Calculated properties

AM05 gives Te on the As site (TeAs) (site 3 of 3) in Ga7P2As5 (space group I-4m2, no. 119) (substituted fraction x = 1/10) (remark: doubtful: it includes the strain energy of another functional's geometry) a substitution energy of 1.22 eV.
r²SCAN+SOC gives the (110) surface of CuMo4Nb5 (space group P4/mmm, no. 123) (thickness t = 9.1 Å) a WF of 4.51 eV.
r²SCAN gives the (10-10) surface of MnAl5 (space group P-62m) (8.1 Å film) a surface formation energy of 1.40 J/m².
GGA-PBEsol predicts that a neutral O interstitial (O_i) in Al6CuTi7 (space group P2/m, no. 10) (28 atoms per supercell) has a mean density of states in a window of roughly ±0.4 eV centred on E_F of 0.850 states/eV per atom.
BEEF-vdW predicts that the (110) surface of CuAu2Ti (space group P4/mmm, no. 123) (thickness t = 4.2 Å) (remark: doubtful: it includes the strain energy of another functional's geometry) has a surface formation energy of 1.15 J/m².
r²SCAN gives a neutral Sb interstitial (Sb_i) in SnAuSb (space group P3m1, no. 156) (27 atoms per supercell) a mean density of states in a window of roughly ±0.4 eV centred on E_F of 0.441 states/eV per atom.
PET-OMat-S (machine-learned potential) predicts that Al2GaV5 (space group I4/mmm, no. 139) (remark: doubtful: the cell is unstable against strain in DFT) has an elastic tensor component C11 of 142.8 GPa, an elastic tensor component C12 of 170.2 GPa, an elastic tensor component C13 of 113.6 GPa, an elastic tensor component C33 of 199.4 GPa and an elastic tensor component C44 of 91.48 GPa.
rVV10 gives a neutral Te-on-Se antisite (site 4 of 6) in Hf4SSe6Te (space group Cm) (36-atom cell, from the pure elements) an energy of formation of 0.83 eV.
r²SCAN+rVV10 gives a neutral Ru-on-Pt antisite in RuCo2PtAl4 (space group R-3m) (32-atom cell, from the pure elements) (remark: doubtful) an energy of formation of 0.05 eV.
r²SCAN+D3(BJ)-ATM gives F on the O site (FO) (3-fold site) in MgSrS2O8 (space group R-3, no. 148) (substituted fraction x = 1/24) (remark: doubtful: it includes the strain energy of another functional's geometry) a substitution energy of 1.32 eV.
SCAN predicts that O on the C site (OC) in Al2Ta3C (space group P4_132, no. 213) (substituted fraction x = 1/4) (remark: doubtful: it includes the strain energy of another functional's geometry) has a substitution energy of -2.18 eV.
DD-RSH-CAM predicts that Mg on the W site (MgW) in α-WO3 (space group P4/ncc, no. 130) (substituted fraction x = 1/8) has a calculated energy gap between occupied and unoccupied states of 0.975 eV and a largest on-site spin moment of 1.523 μB.
TM gives VCsAs2S7 (space group C2, no. 5) (remark: doubtful: it includes the strain energy of another functional's geometry) an enthalpy of formation of -0.54 eV/atom.
GGA-PBEsol predicts that the (11-20) surface of RhBa2 (space group P-3m1, no. 164) (thickness t = 6.6 Å) has a mean density of states in a window of roughly ±0.2 eV centred on E_F of 0.850 states/eV per atom.
vdW-DF3-opt2 gives the (110) surface of Hg2Rb4O (space group C2/m, no. 12) (thickness t = 12.4 Å) (remark: doubtful: it includes the strain energy of another functional's geometry) a surface formation energy of 0.18 J/m².
HSE predicts that the (010) surface of Bi2CaO4 (space group Fdd2, no. 43) (thickness t = 14.9 Å) has a calculated minimum direct band gap of 3.105 eV.